type-II clathrate Ge, In on a lattice site, Wyckoff position 96g (0.07, 0.07, 0.37), chemical potential limit giving the lowest defect formation energy by r²SCAN with HSE06 band edges -> formation energy for EF in the middle of the band gap 1.09 eV
HgBeSe2 [I-42d, #122], Al substituting for Be, under the most favorable growth conditions for the defect by r²SCAN with HSE06 band edges -> formation energy for EF in the middle of the band gap -0.06 eV